DFT results

Rb2CuF5 [P4/mmm] / r2SCAN meta-GGA / maximum on-site magnetic moment: 1.14 Bohr magnetons / μ_0M: 0.00 T / energy change from FM to the most stable non-FM ordering: -172 meV per magnetic atom
ZnMnSn2O6 [R3] / HSE06 hybrid DFT / maximum on-site magnetic moment: 4.21 Bohr magnetons / μ_0M: 0.00 T / energy change from FM to the most stable non-FM ordering: -1 meV per magnetic atom